{"formula": "tetragonal LaIn2Sn2", "sg": "P4/m, tetragonal", "xc": "DFT-PBE", "volume [Å³/atom]": 28}
{"formula": "orthorhombic Sc2HfAu4Al2", "sg": "Amm2, orthorhombic", "case": "non-spin-polarized", "xc": "DFT-r2SCAN", "volume [Å³/atom]": 18}